DFT results

When Ge7O32Sr16V (space group P1, triclinic) is calculated with r2SCANh, the calculated band gap Eg is 2.06 eV.
We ran r2SCAN+rVV10, against HSE06's band edges on carbon in an interstitial position (C_{i}) in tungsten(IV) selenide (space group P63/mmc, hexagonal) (remark: relaxed again to a volume 9% larger than its try's) and found that its acceptor level above the VBM is 0.74 eV and its trap depth of the deepest defect level, relative to the nearest band edge is 0.74 eV.